First-principles data

DFT (PBEsol) run on Lu3Ni4Sb4Y in P-43m, No. 215 finished: compression modulus = 105 GPa